Within r2SCAN-D4//ωB97X-D3(BJ), the gas-phase dissociative electron attachment e⁻ + Zr(allyl)Cl3 → ZrCl3 + allyl⁻ (remark: not checked against measurements) is found to have a thermodynamic energy threshold E_thr at 0 K of 2.23 eV.